Computed values

Crystal  Case  Functional  Remark  Vertical level above valence band of GaN (charge 0 to -1) [eV]  Relaxation energy after the vertical transition (charge 0 to -1) [eV]  Vertical level above valence band of GaN (charge -1 to 0) [eV]  Relaxation energy after the vertical transition (charge -1 to 0) [eV]  Mass-weighted displacement ΔQ between the charge states (0/-1) [amu^½ Å]
substitutional Ga on the Si site near the interface of SiO2 on the polar faces of GaN  2.0 Å inside the a-SiO2 layer, measured from interface 1 with the Ga-face (0001) of GaN, site bonded to 4 O atoms  DFT-HSE06  one site in one model; this method missed its lab check  2.38  1.43  0.04  0.91  4.4